Simulation summary

formula; symmetry; system; theory; result
Cd6SSe2Te3; P3m1, #156; constrained to the Hg6SSe2Te3 lattice; r²SCAN; "mean nearest-neighbour (NN) spacing 2.706 Å; ⟨dNN⟩ (Cd site, 4-fold coordination) 2.752 Å"
gallium monotelluride; -; isolated sheet, -1% in-plane biaxial strain; r2SCAN+rVV10; calculated minimum direct band gap 2.473 eV